First-principles data

Calculations on a neutral missing copper atom in Cu₂H₃KO₁₀Se₂ (C2/m) (36-atom cell, μi = μi(pure element)) with OFR2 (remark: doubtful: it includes the strain energy of another functional's geometry) yield a defect formation enthalpy ΔHf of 2.79 eV.

With BEEF-vdW, we obtain for neutral antisite indium on the phosphorus sublattice (next to 1 P) in ordered In₀.₅Ga₀.₅P (R3̄m) (32-atom cell, μi = μi(pure element)) (remark: doubtful) a defect formation enthalpy ΔHf of 1.48 eV.